Relaxed structures from a DFT study of these cases:
- a Ga dangling bond (backed by three N) with added Cl near the interface of SiO2 on the polar faces of GaN
- a Ga dangling bond (backed by three N) near the interface of SiO2 on the polar faces of GaN

They can include metastable forms and reference structures, such as a clean host or a free molecule. Learned potentials proposed many of the starting structures, and made any amorphous part.

A periodic cell (ClGa79H5N75O73Si33, charge +2), relaxed in r2SCAN:
266
Lattice="11.4786 0 0 -0.4415 11.4701 0 0.483 -0.349 25.1699" pbc="T T T"
N 2.303 8.838 0.434
N 8.459 7.193 0.506
N 4.598 11.101 0.596
N 9.384 4.175 0.705
N 6.251 4.874 0.745
N 3.224 5.725 0.719
N 0.118 6.47 0.718
N 5.412 8.003 0.678
N 10.709 9.551 0.823
N 7.724 10.343 0.844
N 1.887 0.451 0.858
N 10.319 1.178 0.911
N 7.197 1.915 0.893
N 1.012 3.461 0.861
N 4.11 2.719 0.974
Ga 1.882 7.056 1.247
Ga 10.25 7.725 1.237
Ga 4.074 9.338 1.199
Ga 3.724 0.872 1.322
Ga 8.015 5.426 1.252
Ga 7.199 8.539 1.31
Ga 1.028 10.076 1.303
Ga 6.76 0.101 1.368
Ga 8.977 2.42 1.417
Ga 2.764 3.991 1.436
Ga 11.123 4.731 1.355
Ga 5.002 6.197 1.357
Ga 0.565 1.695 1.499
Ga 5.885 3.178 1.513
Ga 9.456 10.876 1.481
N 1.899 7.038 3.244
N 10.247 7.767 3.239
N 4.093 9.305 3.215
N 6.755 0.107 3.34
N 3.684 0.875 3.323
N 11.148 4.712 3.335
N 8.059 5.488 3.253
N 4.99 6.248 3.309
N 7.191 8.524 3.275
N 1.02 10.053 3.276
N 0.585 1.669 3.437
N 8.95 2.425 3.381
N 5.875 3.18 3.437
N 2.768 3.967 3.388
N 9.418 10.83 3.414
Ga 1.92 0.355 3.931
Ga 9.364 4.227 3.937
Ga 3.221 5.773 3.921
Ga 0.12 6.524 3.873
Ga 8.506 7.251 3.925
Ga 5.417 8.042 3.904
Ga 2.352 8.807 3.913
Ga 10.742 9.527 3.934
Ga 4.55 11.062 3.938
Ga 10.278 1.153 3.996
Ga 7.194 1.883 3.992
Ga 4.095 2.658 3.972
Ga 1 3.464 3.992
Ga 6.318 4.989 3.961
Ga 7.635 10.3 3.955
N 1.906 0.348 5.901
N 7.185 1.893 5.941
N 4.098 2.664 5.946
N 9.356 4.227 5.904
N 6.308 4.99 5.923
N 3.238 5.768 5.889
N 0.127 6.527 5.864
N 8.507 7.262 5.905
N 5.431 8.039 5.893
N 2.355 8.814 5.893
N 10.748 9.543 5.903
N 7.635 10.304 5.926
N 4.553 11.067 5.918
N 10.274 1.139 5.958
N 1.003 3.449 5.984
Ga 3.659 0.857 6.525
Ga 0.582 1.599 6.484
Ga 8.942 2.434 6.527
Ga 5.885 3.201 6.527
Ga 2.812 3.992 6.467
Ga 11.111 4.76 6.451
Ga 5.003 6.268 6.549
Ga 1.902 7.033 6.484
Ga 10.265 7.784 6.533
Ga 9.408 10.796 6.534
Ga 6.758 0.108 6.557
Ga 8.051 5.5 6.585
Ga 7.19 8.531 6.562
Ga 4.117 9.293 6.562
Ga 1.016 10.055 6.563
N 11.121 4.726 8.443
N 1.917 7.034 8.429
N 6.763 0.119 8.53
N 3.643 0.86 8.491
N 0.603 1.622 8.5
N 8.935 2.435 8.468
N 5.872 3.212 8.488
N 2.779 4.002 8.489
N 5.007 6.26 8.532
N 10.262 7.776 8.505
N 7.199 8.535 8.543
N 9.432 10.791 8.498
Ga 0.988 3.445 8.639
N 8.04 5.489 8.567
N 4.128 9.288 8.556
N 1.013 10.077 8.559
Ga 10.259 1.145 9.021
Ga 4.107 2.658 8.986
Ga 0.156 6.514 9.018
Ga 7.178 1.923 9.126
Ga 9.369 4.197 9.134
Ga 3.235 5.814 9.116
Ga 2.334 8.786 9.14
Ga 4.551 11.099 9.126
Ga 1.916 0.371 9.232
Ga 6.274 4.966 9.237
Ga 8.508 7.267 9.211
Ga 5.468 8.014 9.214
Ga 10.741 9.526 9.203
Ga 7.67 10.318 9.162
N 10.225 1.149 10.903
N 4.015 2.683 10.891
N 0.215 6.47 10.891
N 7.126 1.939 11.082
N 9.374 4.179 11.077
N 3.223 5.759 11.086
N 2.365 8.756 11.098
N 7.718 10.339 11.118
N 4.524 11.124 11.127
N 8.495 7.251 11.203
N 1.925 0.378 11.291
Ga 2.765 3.977 11.328
N 6.206 4.932 11.27
N 5.47 8.018 11.253
N 10.78 9.465 11.258
Ga 4.116 9.311 11.505
Ga 6.794 0.139 11.703
Ga 8.92 2.392 11.682
Ga 5.741 3.099 11.747
Ga 11.038 4.871 11.721
Ga 10.332 7.588 11.695
Ga 9.497 10.859 11.69
Ga 3.739 1.002 11.775
Ga 0.378 1.397 11.824
N 0.879 3.37 11.785
Ga 8.014 5.43 11.796
Ga 1.871 6.984 11.812
Ga 7.254 8.604 11.922
Ga 1.091 9.989 11.922
Ga 4.933 6.252 12.009
O 10.601 6.089 13.107
O 10.952 0.308 13.223
O 4.816 2.119 13.208
H 1.697 6.85 13.318
Cl 1.815 3.28 13.375
O 6.663 -0.05 13.461
O 8.991 2.039 13.451
O 8.194 5.252 13.58
O 7.343 9.004 13.7
O 1.437 9.76 13.667
O 4.709 6.294 13.818
Si 9.829 0.961 14.304
Si 9.584 5.594 14.307
Si 7.044 10.431 14.432
Si 4.898 2.497 14.825
O 8.489 11.163 14.776
O 5.996 3.696 14.903
O 3.173 8.114 14.874
O 3.51 10.683 14.939
O 10.196 4.291 15.018
Si 2.364 9.516 14.954
Si 3.881 6.691 15.166
O 3.407 3.029 15.259
O 9.578 6.869 15.292
O 2.716 5.552 15.406
O 10.618 1.725 15.49
O 6.06 10.336 15.726
O 5.312 1.268 15.758
O 0.956 3.563 16.009
O 7.34 5.879 16.027
Si 4.67 11.135 15.994
Si 10.858 3.237 16.057
Si 2.471 4.104 16.087
Si 6.738 4.361 16.199
O 1.521 9.576 16.311
Si 8.482 6.983 16.47
O 4.732 6.811 16.573
O 7.851 3.317 16.717
O 8.157 8.561 16.678
O 10.487 9.89 16.861
O 5.606 4.501 17.348
Si 0.477 9.603 17.525
Si 9.011 9.68 17.511
O 4.147 10.85 17.488
O 10.253 3.352 17.555
O 2.838 4.117 17.618
O 8.114 11.015 17.698
Si 5.249 5.992 17.909
O 9.095 6.48 17.878
Si 8.715 3.22 18.103
O 0.506 8.166 18.293
O 0.897 10.798 18.553
O 6.594 6.523 18.682
O 8.464 1.844 18.881
Si 4.825 -0.158 19.031
Si 7.968 0.315 19.02
Si 2.793 4.901 19.023
O 4.09 5.881 19.025
O 9.366 9.212 19.025
O 6.38 0.233 19.132
O 8.253 4.4 19.117
Si 8.105 6.016 19.084
O 1.466 5.809 19.179
O 3.979 1.203 19.302
Si 0.975 7.302 19.586
O 3.971 10.065 20
Si 1.171 -0.125 20.082
O 2.886 3.692 20.065
O 2.242 8.051 20.246
O 1.631 1.413 20.303
Si 3.107 2.116 20.335
Si 9.415 10.12 20.379
O 8.114 11.074 20.36
O 8.579 6.657 20.474
O 10.663 11.138 20.489
O 11.219 7.121 20.637
Si 2.835 9.383 20.947
O 1.639 10.466 21.084
Si 9.772 7.376 21.304
O 9.497 8.964 21.493
O 3.939 2.179 21.715
O 5.365 0.031 22.316
O 3.238 8.935 22.465
Si 4.84 1.455 22.819
O 9.675 6.745 22.822
O 5.732 8.937 23.389
O 4.928 4.454 23.504
O 11.072 4.563 23.541
O 1.125 7.625 23.505
O 6.051 2.217 23.596
O 9.773 2.204 23.633
O 8.374 4.406 23.638
O 2.329 5.014 23.567
O 6.976 6.539 23.647
O 1.133 1.182 23.739
O 7.796 -0.264 23.805
O 4.273 6.893 23.797
O 8.316 8.615 23.832
Si 2.287 8.685 23.771
O 9.924 10.631 23.834
Ga 5.612 10.677 23.752
Ga 0.765 5.877 23.913
Si 8.531 7.028 23.93
O 1.624 10.176 23.892
O 3.721 0.983 23.973
Si 9.798 3.748 24.043
Ga 6.612 3.989 23.954
Ga 10.866 0.874 24.093
Si 3.78 5.362 24.082
Si 5.737 7.538 24.07
Si 8.453 10.149 24.237
Si 2.314 0.256 24.261
H 7.646 1.536 25.036
H 1.507 3.058 25.006
H 11.137 9.326 24.975
H 4.677 2.405 25.128

A periodic cell (ClGa79H5N75O73Si33, charge +3, net moment 1 μB), relaxed in r2SCAN:
266
Lattice="11.4786 0 0 -0.4415 11.4701 0 0.483 -0.349 25.1699" pbc="T T T"
N 2.317 8.833 0.411
N 8.485 7.209 0.521
N 4.605 11.107 0.588
N 9.407 4.187 0.709
N 3.257 5.717 0.726
N 0.145 6.461 0.709
N 5.421 8.015 0.671
N 1.885 0.438 0.85
N 6.297 4.942 0.778
N 10.716 9.549 0.829
N 7.727 10.351 0.842
N 10.32 1.174 0.905
N 7.209 1.935 0.867
N 4.124 2.717 0.918
N 1.03 3.452 0.861
Ga 4.077 9.348 1.209
Ga 3.722 0.875 1.318
Ga 8.075 5.45 1.316
Ga 1.899 7.054 1.252
Ga 10.284 7.724 1.253
Ga 7.213 8.552 1.33
Ga 1.035 10.064 1.317
Ga 6.77 0.12 1.371
Ga 8.992 2.427 1.427
Ga 2.778 3.979 1.446
Ga 11.153 4.728 1.374
Ga 5.009 6.232 1.407
Ga 0.567 1.689 1.502
Ga 5.897 3.202 1.469
Ga 9.462 10.875 1.491
N 1.916 7.039 3.24
N 10.266 7.766 3.243
N 4.104 9.309 3.209
N 6.764 0.118 3.331
N 3.693 0.883 3.306
N 11.167 4.713 3.339
N 8.082 5.496 3.278
N 5.003 6.258 3.33
N 7.203 8.529 3.28
N 1.034 10.052 3.278
N 0.594 1.668 3.432
N 8.963 2.432 3.38
N 5.886 3.193 3.396
N 2.785 3.967 3.382
N 9.428 10.831 3.416
Ga 1.931 0.358 3.938
Ga 3.23 5.772 3.938
Ga 0.137 6.525 3.89
Ga 8.525 7.263 3.947
Ga 5.43 8.055 3.928
Ga 2.365 8.807 3.925
Ga 10.754 9.53 3.946
Ga 4.559 11.072 3.94
Ga 10.288 1.155 4.007
Ga 7.201 1.896 3.989
Ga 4.115 2.662 3.973
Ga 1.016 3.46 4
Ga 9.387 4.226 3.959
Ga 6.332 4.989 3.974
Ga 7.644 10.311 3.966
N 1.916 0.351 5.9
N 7.193 1.9 5.933
N 4.112 2.667 5.937
N 9.371 4.23 5.913
N 6.32 4.991 5.924
N 3.248 5.767 5.893
N 0.139 6.528 5.869
N 8.518 7.267 5.913
N 5.441 8.044 5.9
N 2.366 8.815 5.894
N 10.758 9.545 5.906
N 7.643 10.31 5.927
N 4.561 11.071 5.911
N 10.285 1.143 5.96
N 1.016 3.449 5.978
Ga 3.669 0.861 6.531
Ga 0.593 1.603 6.496
Ga 8.95 2.435 6.536
Ga 5.895 3.203 6.538
Ga 2.822 3.99 6.478
Ga 11.128 4.759 6.466
Ga 1.913 7.034 6.497
Ga 10.278 7.786 6.546
Ga 9.417 10.799 6.543
Ga 6.766 0.115 6.561
Ga 8.063 5.502 6.597
Ga 5.013 6.27 6.559
Ga 7.201 8.538 6.575
Ga 4.127 9.299 6.572
Ga 1.027 10.058 6.572
N 1.926 7.034 8.435
N 6.77 0.122 8.528
N 3.651 0.863 8.491
N 0.612 1.624 8.504
N 8.942 2.436 8.472
N 5.879 3.213 8.492
N 2.789 4.002 8.488
N 11.134 4.724 8.452
N 5.016 6.262 8.535
N 10.273 7.776 8.509
N 7.208 8.538 8.547
N 9.44 10.793 8.5
N 8.049 5.49 8.571
N 4.136 9.292 8.556
N 1.022 10.078 8.56
Ga 1 3.445 8.666
Ga 10.266 1.146 9.03
Ga 4.115 2.659 8.997
Ga 0.166 6.515 9.03
Ga 7.185 1.925 9.134
Ga 9.378 4.197 9.144
Ga 3.244 5.813 9.126
Ga 2.344 8.787 9.146
Ga 4.558 11.102 9.133
Ga 1.925 0.372 9.241
Ga 6.282 4.967 9.246
Ga 8.517 7.268 9.219
Ga 5.476 8.017 9.221
Ga 10.749 9.527 9.21
Ga 7.677 10.321 9.168
N 10.23 1.15 10.908
N 4.019 2.684 10.898
N 0.221 6.471 10.901
N 7.131 1.94 11.086
N 9.38 4.18 11.084
N 3.23 5.758 11.091
N 2.374 8.755 11.1
N 7.722 10.341 11.12
N 4.529 11.126 11.127
N 8.501 7.251 11.204
N 1.931 0.379 11.294
Ga 2.774 3.978 11.349
N 6.212 4.933 11.274
N 5.476 8.02 11.253
N 10.783 9.466 11.255
Ga 4.124 9.314 11.511
Ga 6.799 0.14 11.707
Ga 8.925 2.393 11.69
Ga 11.043 4.873 11.735
Ga 10.338 7.589 11.704
Ga 9.501 10.859 11.697
Ga 3.745 1.002 11.785
Ga 0.381 1.394 11.833
Ga 5.746 3.099 11.754
N 0.881 3.369 11.789
Ga 8.019 5.432 11.803
Ga 1.879 6.985 11.819
Ga 7.26 8.604 11.922
Ga 1.094 9.988 11.916
Ga 4.94 6.254 12.013
O 10.602 6.096 13.116
O 10.947 0.303 13.229
O 4.814 2.115 13.213
H 1.71 6.841 13.325
Cl 1.819 3.271 13.38
O 6.657 -0.057 13.462
O 8.984 2.031 13.456
O 8.191 5.258 13.586
O 7.35 9 13.699
O 1.422 9.736 13.658
O 4.719 6.302 13.821
Si 9.823 0.956 14.311
Si 9.582 5.594 14.314
Si 7.04 10.424 14.432
Si 4.892 2.488 14.831
O 8.479 11.161 14.787
O 5.987 3.688 14.915
O 3.172 8.112 14.887
Si 2.349 9.506 14.945
O 3.489 10.679 14.927
O 10.191 4.283 15.013
Si 3.885 6.689 15.167
O 3.401 3.02 15.268
O 9.575 6.859 15.312
O 2.719 5.548 15.393
O 10.615 1.719 15.495
O 6.044 10.318 15.717
O 5.302 1.255 15.761
O 0.952 3.562 16.008
O 7.337 5.86 16.044
Si 4.657 11.12 15.977
Si 10.855 3.233 16.055
Si 2.464 4.106 16.08
Si 6.73 4.344 16.213
O 1.487 9.57 16.291
Si 8.472 6.968 16.482
O 4.731 6.801 16.579
O 7.841 3.297 16.727
O 8.117 8.541 16.679
O 10.439 9.871 16.847
O 5.6 4.49 17.365
Si 0.432 9.576 17.492
Si 8.964 9.667 17.502
O 4.132 10.823 17.473
O 10.251 3.353 17.555
O 2.824 4.141 17.614
O 8.064 10.999 17.696
Si 5.249 5.986 17.916
O 9.088 6.483 17.897
Si 8.716 3.21 18.105
O 0.472 8.139 18.257
O 0.849 10.753 18.539
O 6.588 6.512 18.703
O 8.475 1.832 18.885
Si 4.791 -0.132 18.994
Si 7.931 0.32 19.009
Si 2.782 4.924 19.015
O 4.087 5.889 19.035
O 9.322 9.198 19.019
O 6.336 0.294 19.118
O 8.251 4.387 19.123
Si 8.1 6.002 19.095
O 3.91 1.219 19.228
O 1.464 5.834 19.202
Si 0.953 7.326 19.572
Si 1.098 -0.125 20.038
O 3.951 10.129 20.024
O 1.5 1.441 20.147
O 2.858 3.704 20.053
Si 2.98 2.109 20.22
O 2.195 8.12 20.238
Si 9.352 10.107 20.368
O 8.05 11.059 20.353
O 8.572 6.62 20.505
O 10.609 11.114 20.486
O 11.203 7.156 20.632
Si 2.793 9.443 20.938
O 1.621 10.557 21.079
Si 9.758 7.384 21.299
O 9.428 8.96 21.495
O 3.696 2.04 21.669
O 5.488 0.072 22.289
O 3.211 9.004 22.47
Si 4.664 1.37 22.707
O 9.719 6.781 22.84
O 5.875 2.269 23.38
O 5.69 8.926 23.367
O 11.142 4.514 23.531
O 1.18 7.555 23.464
O 4.994 4.32 23.582
O 8.481 4.475 23.595
O 2.385 4.925 23.578
O 1.113 1.172 23.736
O 9.749 2.203 23.657
O 7.001 6.498 23.674
O 4.36 6.782 23.736
O 7.779 -0.266 23.807
O 8.245 8.604 23.842
Si 2.259 8.683 23.762
O 9.906 10.615 23.822
Ga 5.6 10.663 23.784
O 3.697 0.824 23.919
Ga 0.823 5.828 23.913
O 1.504 10.127 23.904
Ga 6.742 4.465 24.008
Si 8.591 7.043 23.956
Ga 10.845 0.862 24.092
Si 9.854 3.745 24.056
Si 3.817 5.294 24.112
Si 5.745 7.546 24.08
Si 8.439 10.146 24.24
Si 2.25 0.199 24.262
H 7.714 1.55 25.012
H 1.518 3.053 25.006
H 11.148 9.327 24.983
H 4.668 2.414 25.072

A periodic cell (ClGa79H5N75O73Si33, charge +4), relaxed in r2SCAN:
266
Lattice="11.4786 0 0 -0.4415 11.4701 0 0.483 -0.349 25.1699" pbc="T T T"
N 2.304 8.836 0.418
N 8.457 7.197 0.502
N 4.598 11.101 0.595
N 9.383 4.178 0.694
N 6.254 4.881 0.732
N 3.229 5.723 0.708
N 0.117 6.47 0.7
N 5.41 8.004 0.665
N 1.888 0.45 0.848
N 10.707 9.549 0.817
N 7.722 10.345 0.838
N 10.319 1.176 0.898
N 7.197 1.917 0.879
N 1.012 3.46 0.852
N 4.106 2.713 0.951
Ga 1.876 7.055 1.238
Ga 10.249 7.724 1.231
Ga 4.07 9.334 1.197
Ga 3.72 0.869 1.327
Ga 11.124 4.734 1.348
Ga 8.021 5.433 1.253
Ga 7.198 8.54 1.307
Ga 1.025 10.075 1.298
Ga 6.763 0.104 1.37
Ga 8.98 2.424 1.409
Ga 2.761 3.99 1.431
Ga 5 6.205 1.356
Ga 0.564 1.695 1.49
Ga 5.882 3.181 1.496
Ga 9.455 10.878 1.477
N 8.062 5.486 3.246
N 1.903 7.035 3.233
N 10.251 7.764 3.232
N 4.095 9.301 3.207
N 6.757 0.106 3.334
N 3.687 0.872 3.317
N 11.152 4.711 3.324
N 4.994 6.245 3.301
N 7.193 8.521 3.27
N 1.024 10.051 3.268
N 0.588 1.666 3.425
N 8.954 2.423 3.37
N 5.878 3.178 3.417
N 2.773 3.964 3.376
N 9.42 10.828 3.407
Ga 1.923 0.351 3.938
Ga 9.372 4.222 3.941
Ga 3.224 5.767 3.926
Ga 0.125 6.519 3.878
Ga 8.513 7.247 3.93
Ga 5.422 8.038 3.913
Ga 2.356 8.801 3.918
Ga 10.747 9.522 3.937
Ga 4.554 11.056 3.945
Ga 10.285 1.149 4.001
Ga 7.199 1.88 3.993
Ga 4.101 2.653 3.977
Ga 1.005 3.459 3.993
Ga 6.323 4.982 3.965
Ga 7.641 10.295 3.961
N 1.909 0.346 5.899
N 7.188 1.892 5.934
N 4.102 2.662 5.939
N 9.362 4.226 5.899
N 6.312 4.986 5.918
N 3.242 5.764 5.884
N 0.131 6.524 5.859
N 8.511 7.259 5.9
N 5.434 8.035 5.889
N 2.358 8.81 5.888
N 10.752 9.54 5.898
N 7.639 10.302 5.921
N 4.556 11.064 5.913
N 10.28 1.138 5.954
N 1.008 3.446 5.968
Ga 3.66 0.857 6.537
Ga 0.587 1.603 6.498
Ga 8.944 2.434 6.536
Ga 5.885 3.199 6.539
Ga 2.811 3.989 6.479
Ga 11.118 4.756 6.463
Ga 1.904 7.031 6.494
Ga 10.267 7.783 6.543
Ga 9.411 10.796 6.545
Ga 6.759 0.108 6.567
Ga 8.053 5.498 6.595
Ga 5.003 6.266 6.561
Ga 7.19 8.531 6.573
Ga 4.118 9.292 6.573
Ga 1.019 10.055 6.576
N 11.129 4.72 8.445
N 1.923 7.029 8.431
N 6.767 0.115 8.529
N 3.648 0.857 8.492
N 0.609 1.621 8.501
N 8.939 2.432 8.469
N 5.876 3.207 8.489
N 2.784 3.998 8.483
N 5.011 6.256 8.534
N 10.268 7.772 8.503
N 7.203 8.532 8.542
N 9.438 10.788 8.497
N 8.044 5.485 8.566
N 4.133 9.285 8.553
N 1.018 10.073 8.559
Ga 0.996 3.442 8.678
Ga 10.265 1.141 9.034
Ga 4.11 2.655 9.002
Ga 0.161 6.509 9.03
Ga 7.183 1.919 9.138
Ga 9.375 4.193 9.147
Ga 3.239 5.805 9.131
Ga 4.555 11.095 9.14
Ga 1.923 0.367 9.248
Ga 8.515 7.262 9.222
Ga 5.473 8.01 9.227
Ga 2.34 8.781 9.152
Ga 10.747 9.521 9.217
Ga 7.677 10.314 9.174
Ga 6.278 4.96 9.251
N 10.231 1.147 10.909
N 4.018 2.681 10.9
N 0.221 6.465 10.898
N 7.131 1.935 11.086
N 9.38 4.177 11.083
N 3.228 5.753 11.093
N 2.373 8.751 11.103
N 7.724 10.335 11.122
N 4.528 11.121 11.13
N 8.499 7.248 11.201
N 1.929 0.377 11.295
N 6.212 4.928 11.272
N 5.475 8.016 11.254
N 10.783 9.461 11.257
Ga 2.776 3.974 11.37
Ga 4.121 9.31 11.525
Ga 6.798 0.136 11.713
Ga 8.924 2.389 11.694
Ga 11.043 4.868 11.741
Ga 10.337 7.583 11.712
Ga 9.502 10.857 11.708
Ga 3.745 1 11.793
Ga 0.38 1.393 11.842
Ga 5.746 3.094 11.762
N 0.878 3.365 11.8
Ga 8.017 5.428 11.807
Ga 1.876 6.981 11.823
Ga 7.258 8.6 11.93
Ga 1.092 9.988 11.926
Ga 4.939 6.25 12.019
O 10.598 6.101 13.11
O 10.948 0.3 13.229
O 4.821 2.111 13.214
H 1.705 6.836 13.329
Cl 1.83 3.27 13.389
O 6.659 -0.074 13.465
O 8.982 2.023 13.456
O 8.195 5.254 13.586
O 7.349 8.994 13.704
O 1.435 9.752 13.665
O 4.717 6.297 13.821
Si 9.826 0.955 14.318
Si 9.585 5.596 14.317
Si 7.046 10.418 14.445
Si 4.901 2.493 14.834
O 8.487 11.154 14.786
O 5.995 3.694 14.908
O 3.169 8.11 14.87
O 3.507 10.679 14.937
O 10.206 4.284 15.003
Si 2.361 9.513 14.955
Si 3.886 6.692 15.169
O 3.406 3.024 15.263
O 9.582 6.866 15.304
O 2.725 5.549 15.406
O 10.62 1.723 15.493
O 6.055 10.323 15.732
O 5.315 1.261 15.763
O 0.96 3.562 16.01
O 7.343 5.876 16.035
Si 4.668 11.128 15.992
Si 10.861 3.238 16.056
Si 2.471 4.104 16.09
Si 6.737 4.359 16.206
O 1.512 9.578 16.308
Si 8.482 6.983 16.478
O 4.736 6.819 16.575
O 7.848 3.314 16.724
O 8.149 8.561 16.675
O 10.472 9.898 16.861
O 5.601 4.506 17.352
Si 0.462 9.605 17.516
Si 8.995 9.682 17.509
O 4.143 10.843 17.489
O 10.255 3.363 17.552
O 2.834 4.127 17.623
O 8.094 11.014 17.7
Si 5.254 5.999 17.911
O 9.095 6.491 17.89
Si 8.72 3.225 18.105
O 0.494 8.171 18.289
O 0.885 10.794 18.552
O 6.594 6.527 18.693
O 8.479 1.848 18.886
Si 4.819 -0.131 19.016
Si 7.961 0.328 19.017
Si 2.792 4.923 19.019
O 4.089 5.898 19.026
O 9.354 9.214 19.026
O 6.368 0.273 19.134
O 8.254 4.402 19.122
Si 8.105 6.016 19.09
O 1.468 5.83 19.191
O 3.955 1.224 19.273
Si 0.969 7.32 19.584
O 3.974 10.117 20.029
Si 1.143 -0.112 20.068
O 2.878 3.713 20.069
O 2.229 8.089 20.247
O 1.587 1.435 20.259
Si 3.062 2.129 20.286
Si 9.393 10.122 20.375
O 8.092 11.076 20.361
O 8.578 6.648 20.49
O 10.645 11.137 20.497
O 11.222 7.144 20.647
Si 2.819 9.421 20.939
O 1.634 10.514 21.09
Si 9.769 7.387 21.298
O 9.472 8.97 21.499
O 3.866 2.14 21.694
O 5.476 0.09 22.302
O 3.234 8.984 22.47
Si 4.794 1.463 22.781
O 9.694 6.764 22.832
O 5.702 8.94 23.38
O 4.936 4.453 23.481
O 11.086 4.54 23.527
O 1.142 7.606 23.479
O 9.751 2.193 23.641
O 5.982 2.283 23.55
O 8.395 4.419 23.61
O 2.327 4.987 23.566
O 6.977 6.523 23.645
O 1.136 1.193 23.739
O 7.785 -0.257 23.812
O 4.29 6.868 23.762
O 8.269 8.614 23.831
Si 2.271 8.692 23.758
O 9.918 10.625 23.832
Ga 5.604 10.673 23.779
O 3.735 0.899 23.933
Ga 6.643 4.079 23.942
Ga 0.761 5.868 23.886
Si 8.537 7.032 23.922
O 1.566 10.161 23.899
Si 9.806 3.741 24.029
Ga 10.866 0.87 24.071
Si 3.769 5.355 24.079
Si 5.741 7.536 24.058
Si 2.296 0.237 24.25
Si 8.446 10.149 24.23
H 7.674 1.528 25.022
H 1.502 3.06 24.996
H 11.136 9.327 24.97
H 4.665 2.399 25.105
